Computed values

Crystal & Space group & System & Theory & Remark & Result \\
\hline
HfO2 & Pca21 & W on Hf's site, charge -3, spin 1/2, about C1 symmetry, nucleus: Hf with 7 O at 2.03 to 2.28 Å, 3.04 Å from the atom with the most spin & DD-PBE0 on HSE06 geometries & hardly checked against measurements for such a metal; the electron may be partly the host's own; the isotropic part lacks core polarization & isotropic ¹⁷⁷Hf hyperfine coupling a -10.8 MHz; axial ¹⁷⁷Hf hyperfine coupling b (A∥ = a + 2b) 0.88 MHz \\
(101)-oriented SiO$_2$ in the alpha-cristobalite phase with 4.9 surface F atoms per nm² & - & etch step (*O)2SiF2 + HF(g) + NH3(g) → (*O)SiF3 + *OH + NH3(g) (HF breaking the Si-O back bond, with NH3 as the proton's relay; once the site has reacted with 1 HF), lateral cell size: 1.63 nm² & rev-vdW-DF2//r²SCAN+rVV10 & r2SCAN+rVV10 missed its lab check on barriers; a barrierless path may exist; a higher saddle may lie on the way; the saddle covers only a later part of the step & activation barrier (from the start of the path) 0.12 eV; transition-state energy (relative to the separated reactants) -1.06 eV; overall barrier (largest rise from any state to a later one, desorption included) 0.89 eV \\